First-principles data

AsNb3P3Ta (Cm, #8) | GGA-PBE | a 11.98 angstrom | lattice parameter b 3.365 angstrom | unit cell dimension c 6.779 angstrom | mass density 7.946 g/cc | average distance from each atom to its closest neighbor 2.551 angstrom | conventional unit cell angle β 106.4 °
ZrSSe, neutral Se vacancy in a sheet, 36-atom cell | GGA-PBEsol | workfunction 5.07 eV